First-principles data

Calculations on rhombohedral yttrium oxychloride with r2SCAN+D3(BJ) yield a harmonic average of the effective mass of holes over crystal directions of 2.057 m_0, an arithmetic mean of the Voigt and Reuss shear moduli of 22.22 GPa, a Young's modulus (Voigt–Reuss–Hill average) of 56.73 GPa, an elastic stiffness c11 of 134.7 GPa and an elastic stiffness c12 of 46.21 GPa.
With revTPSS, we obtain for 21R-SiC (R3m) a harmonic average of the effective mass of holes over crystal directions of 0.617 m_0. Experimentally, SiC (alpha, wurtzite, P63mc) has a hole mass of 1 m_e (300 K).